Simulation summary

We ran DFT-r2SCAN on Ga$_{3}$RhScY$_{2}$Ge$_{2}$ (Amm2) and found that its electrons per atom (filled shells, Y 4d) is 2.2, its band centre from the Fermi level (filled shells, Y 4d) is -2.96 eV, its electrons per atom (filled shells, Sc 3d) is 1.8, its band centre from the Fermi level (filled shells, Sc 3d) is -2.28 eV, its electrons per atom (filled shells, Rh 4d) is 8.3 and its band centre from the Fermi level (filled shells, Rh 4d) is -3.10 eV.
When K2SrAcO4 (P2/m) is calculated with DFT-r2SCAN, the electrons per atom (filled shells, K 3p) is 6.0, the band centre from the Fermi level (filled shells, K 3p) is -12.65 eV, the electrons per atom (filled shells, Ac 6d) is 1.2, the band centre from the Fermi level (filled shells, Ac 6d) is -1.64 eV, the electrons per atom (filled shells, Ac 5f) is 0.5 and the band centre from the Fermi level (filled shells, Ac 5f) is -1.16 eV.
We ran DFT-r2SCAN on the neodymium scandium silicide Nd$_{2}$ScSi$_{2}$ (P4/mbm) and found that its electrons per atom (filled shells, Nd 5d) is 2.3, its band centre from the Fermi level (filled shells, Nd 5d) is -1.89 eV, its electrons per atom (filled shells, Sc 3d) is 1.6, its band centre from the Fermi level (filled shells, Sc 3d) is -1.35 eV, its electrons per atom (filled shells, Si 3p) is 3.1 and its band centre from the Fermi level (filled shells, Si 3p) is -2.29 eV.
We ran r²SCAN+rVV10 on the thallium calcium lead bromide Tl$_{2}$CaPbBr$_{6}$ (P2$_{1}$/c) and found that its electrons per atom (filled shells, Tl 6s) is 2.0, its band centre from the valence band top (filled shells, Tl 6s) is -3.23 eV, its electrons per atom (filled shells, Tl 6p) is 0.8, its electrons per atom (filled shells, Pb 6s) is 2.0, its band centre from the valence band top (filled shells, Pb 6s) is -6.31 eV and its electrons per atom (filled shells, Pb 6p) is 1.3.
We ran DFT-r2SCAN on intermetallic La$_{2}$Cu$_{7}$Zn$_{2}$Al (P2/m) and found that its electrons per atom (filled shells, Zn 3d) is 10, its band centre from the Fermi level (filled shells, Zn 3d) is -7.42 eV, its electrons per atom (filled shells, Al 3p) is 2.8 and its band centre from the Fermi level (filled shells, Al 3p) is -3.03 eV.
We ran DFT-r2SCAN on intermetallic Ti$_{3}$W (P2$_{1}$/m) and found that its electrons per atom (filled shells, Ti 3d) is 2.9, its band centre from the Fermi level (filled shells, Ti 3d) is -1.23 eV, its electrons per atom (filled shells, W 5d) is 5.2 and its band centre from the Fermi level (filled shells, W 5d) is -2.08 eV.
We ran r²SCAN+rVV10 on the cadmium bismuth antimonide CdBiSb (C2/m) and found that its electrons per atom (filled shells, Sb 5s) is 1.8, its band centre from the Fermi level (filled shells, Sb 5s) is -9.13 eV, its electrons per atom (filled shells, Sb 5p) is 3.6 and its band centre from the Fermi level (filled shells, Sb 5p) is -2.79 eV.
We ran r²SCAN+U on LiVO(PO4)·2H2O (Cmce) and found that its electrons per atom (filled shells, V 3d) is 3.0, its band centre from the valence band top (filled shells, V 3d) is -3.46 eV, its electrons per atom (filled shells, H 1s) is 0.4, its band centre from the valence band top (filled shells, H 1s) is -8.57 eV, its electrons per atom (filled shells, P 3p) is 1.0 and its band centre from the valence band top (filled shells, P 3p) is -6.68 eV.
When the calcium silver uranium selenide CaAgUSe$_{4}$ (Imma) is calculated with r²SCAN+rVV10, the electrons per atom (filled shells, Ag 4d) is 9.9, the band centre from the valence band top (filled shells, Ag 4d) is -2.73 eV, the electrons per atom (filled shells, U 6d) is 2.6, the electrons per atom (filled shells, U 5f) is 2.8, the band centre from the valence band top (filled shells, U 5f) is -0.55 eV and the electrons per atom (filled shells, Se 4p) is 4.6.
When intermetallic Ca$_{8}$MgGa$_{2}$ (Immm) is calculated with DFT-r2SCAN, the electrons per atom (filled shells, Ga 4s) is 1.7, the band centre from the Fermi level (filled shells, Ga 4s) is -5.71 eV, the electrons per atom (filled shells, Ga 4p) is 3.8 and the band centre from the Fermi level (filled shells, Ga 4p) is -1.18 eV.
When intermetallic LaMgBi$_{3}$ (Pbcm) is calculated with r²SCAN+rVV10, the electrons per atom (filled shells, La 5d) is 2.2, the electrons per atom (filled shells, La 4f) is 0.2, the band centre from the Fermi level (filled shells, La 4f) is -1.52 eV, the electrons per atom (filled shells, Bi 6s) is 1.8, the band centre from the Fermi level (filled shells, Bi 6s) is -10.99 eV and the electrons per atom (filled shells, Bi 6p) is 3.6.
We ran DFT-r2SCAN on intermetallic CaCu$_{4}$Ga (Cmmm) and found that its electrons per atom (filled shells, Cu 3d) is 9.8, its band centre from the Fermi level (filled shells, Cu 3d) is -3.18 eV, its electrons per atom (filled shells, Ga 4s) is 1.4, its band centre from the Fermi level (filled shells, Ga 4s) is -6.84 eV, its electrons per atom (filled shells, Ga 4p) is 3.1 and its band centre from the Fermi level (filled shells, Ga 4p) is -3.11 eV.
When intermetallic Zr$_{2}$Co$_{3}$ (Cmce) is calculated with DFT-r2SCAN, the electrons per atom (filled shells, Zr 4d) is 3.1, the band centre from the Fermi level (filled shells, Zr 4d) is -2.31 eV, the electrons per atom (filled shells, Co 3d) is 7.8 and the band centre from the Fermi level (filled shells, Co 3d) is -2.45 eV.
When Mn$_{3}$AsN (I4/mcm) is calculated with DFT-r2SCAN, the electrons per atom (filled shells, Mn 3d) is 5.4, the band centre from the Fermi level (filled shells, Mn 3d) is -3.56 eV, the electrons per atom (filled shells, As 4s) is 1.7, the band centre from the Fermi level (filled shells, As 4s) is -11.98 eV, the electrons per atom (filled shells, As 4p) is 4.3 and the band centre from the Fermi level (filled shells, As 4p) is -4.01 eV.
We ran DFT-r2SCAN on the niobium phosphide Nb$_{5}$P$_{4}$ (I4/m) and found that its electrons per atom (filled shells, Nb 4d) is 4.3, its band centre from the Fermi level (filled shells, Nb 4d) is -2.53 eV, its electrons per atom (filled shells, P 3p) is 3.5 and its band centre from the Fermi level (filled shells, P 3p) is -3.46 eV.
We ran DFT-r2SCAN on Cu$_{4}$Sr$_{2}$GeP$_{3}$ (P$\bar{4}$m2) and found that its electrons per atom (filled shells, Cu 3d) is 9.7, its band centre from the Fermi level (filled shells, Cu 3d) is -3.26 eV, its electrons per atom (filled shells, Ge 4s) is 1.7, its band centre from the Fermi level (filled shells, Ge 4s) is -8.25 eV, its electrons per atom (filled shells, Ge 4p) is 3.1 and its band centre from the Fermi level (filled shells, Ge 4p) is -3.39 eV.
When YMnGaO5 (Pbam) is calculated with r²SCAN+U, the electrons per atom (filled shells, Ga 4p) is 0.7, the band centre from the valence band top (filled shells, Ga 4p) is -3.49 eV, the electrons per atom (filled shells, O 2p) is 4.9 and the band centre from the valence band top (filled shells, O 2p) is -2.39 eV.
We ran r²SCAN+rVV10 on AgSe$_{2}$Cl (P2$_{1}$/c) and found that its electrons per atom (filled shells, Ag 4d) is 9.8, its band centre from the valence band top (filled shells, Ag 4d) is -2.64 eV, its electrons per atom (filled shells, Se 4p) is 4.0, its electrons per atom (filled shells, Cl 3p) is 5.6 and its band centre from the valence band top (filled shells, Cl 3p) is -2.27 eV.
We ran r²SCAN+rVV10 on C$_{4}$H$_{4}$CdN$_{6}$S$_{4}$ (C2/c) and found that its electrons per atom (filled shells, H 1s) is 0.5, its band centre from the valence band top (filled shells, H 1s) is -8.42 eV, its electrons per atom (filled shells, S 3p) is 4.2 and its band centre from the valence band top (filled shells, S 3p) is -3.25 eV.
We ran r²SCAN+rVV10 on the rubidium silver magnesium chloride Rb$_{2}$AgMgCl$_{5}$ (Cmc2$_{1}$) and found that its electrons per atom (filled shells, Rb 4p) is 6.0, its band centre from the valence band top (filled shells, Rb 4p) is -9.57 eV, its electrons per atom (filled shells, Ag 4d) is 9.9, its band centre from the valence band top (filled shells, Ag 4d) is -1.90 eV, its electrons per atom (filled shells, Cl 3p) is 5.7 and its band centre from the valence band top (filled shells, Cl 3p) is -2.48 eV.
When C$_{8}$H$_{2}$Ni$_{2}$O$_{6}$ (R3m) is calculated with r²SCAN+rVV10, the electrons per atom (filled shells, Ni 3d) is 8.3, the band centre from the valence band top (filled shells, Ni 3d) is -1.99 eV, the electrons per atom (filled shells, H 1s) is 0.7, the band centre from the valence band top (filled shells, H 1s) is -5.84 eV, the electrons per atom (filled shells, C 2p) is 2.4 and the band centre from the valence band top (filled shells, C 2p) is -5.41 eV.
When the barium copper gallium germanide Ba$_{2}$CuGa$_{4}$Ge$_{3}$ (P$\bar{4}$m2) is calculated with DFT-r2SCAN, the electrons per atom (filled shells, Ga 4p) is 2.2, the band centre from the Fermi level (filled shells, Ga 4p) is -3.72 eV, the electrons per atom (filled shells, Ge 4s) is 1.4, the band centre from the Fermi level (filled shells, Ge 4s) is -8.73 eV, the electrons per atom (filled shells, Ge 4p) is 3.0 and the band centre from the Fermi level (filled shells, Ge 4p) is -3.48 eV.
When intermetallic HfCoNiSn (F$\bar{4}$3m) is calculated with DFT-r2SCAN, the electrons per atom (filled shells, Hf 5d) is 3.3, the band centre from the Fermi level (filled shells, Hf 5d) is -3.20 eV, the electrons per atom (filled shells, Co 3d) is 7.9, the band centre from the Fermi level (filled shells, Co 3d) is -2.59 eV, the electrons per atom (filled shells, Ni 3d) is 8.9 and the band centre from the Fermi level (filled shells, Ni 3d) is -2.43 eV.
We ran DFT-r2SCAN on the zirconium bismuth sulfide Zr$_{5}$Bi$_{3}$S (P6$_{3}$/mcm) and found that its electrons per atom (filled shells, S 3p) is 4.5 and its band centre from the Fermi level (filled shells, S 3p) is -5.89 eV.